DFT results

crystal; method; shortest distance to an Co atom at the most stable adsorption site [Å]; vertical distance above the outermost atom of the clean surface, at the minimum-energy site [Å]; Bader charge at the most stable site [e]; absolute value of the Hirshfeld-projected spin moment on the adatom, most stable site [μB]; energy in the hcp hollow less that in the fcc hollow [eV]
Co(0001) with a single Co adatom; RPBE; 2.28; 1.74; 0.06; 2.17; -0.095